Computed values

Q: What does PBEsol+D3(BJ) give for Mg substituting for In in InGaSe3 in P21/m (1 in 8)?
A: The calculated largest eigenvalue gap in the neighborhood of the Fermi level is 0.473 eV and the calculated occupied-unoccupied gap is 0.000 eV.